According to DFT-PBEsol, MgSn2As2 [R-3m] has a cell volume per atom of 23.6 Å3/atom.
According to revM11, cubic CdO2 [Pa-3] has a calculated largest eigenvalue gap in the neighborhood of the Fermi level of 9.030 eV and a calculated E_gap (HOMO-LUMO) of 9.030 eV.
According to r2SCAN+SOC, the (110) face of La3Ag2Zn [P4/mmm] (7.9 Å film) (remark: doubtful: it includes the strain energy of another functional's geometry) has a surface energy γ of 0.87 J m-2.
At the DFT-PBEsol level, the (10-10) face of Mg6ZnIn2 [P-62m] (7.0 Å film) shows a density of states within about 0.2 eV of the Fermi energy of 0.453 states/eV per atom.